compound & space group & system & functional & result \\
\hline
Mn2FeSn3 & Cmmm & - & DFT (PBEsol) & softest optical mode frequency at q = 0 (negative if unstable) 101.3 cm-1 \\
trigonal Al$_2$Ga$_3$BP$_6$ & P3m1 & - & r2SCAN meta-GGA & average volume per atom 19.0 Å³ per atom \\
cubic Fe$_4$TiZr & F$\bar{4}$3m & - & SevenNet-0 (machine-learned potential) & arithmetic mean of the Voigt and Reuss shear moduli 52.62 GPa; Hill Young's modulus E$_H$ 142.2 GPa; second-order elastic constant C$_{11}$ 218.4 GPa; second-order elastic constant C$_{12}$ 129.4 GPa; second-order elastic constant C$_{44}$ 58.83 GPa; Poisson's ratio (Voigt–Reuss–Hill average) 0.351 \\
tetragonal B$_2$NP & P$\bar{4}$m2 & -1% biaxial strain in the (001) plane & HSE06 hybrid DFT & calculated minimum direct band gap 1.455 eV \\